| crystal | symmetry | case | method | remark | electron capture barrier E_b (classical, CCD, initial charge state q = -4) [eV] | Marcus-theory energy barrier to electron capture, initial charge -4 [eV] |
|---|---|---|---|---|---|---|
| monoclinic HfO2 | P21/c | Tc on Hf's site, net spin 1 μB at charge -4 and 0 μB at charge -5 | hybrid DFT (HSE06) | one charge is never the lowest (negative U); such barriers missed their lab check, and real ones can be far lower | 0.01 | 0.01 |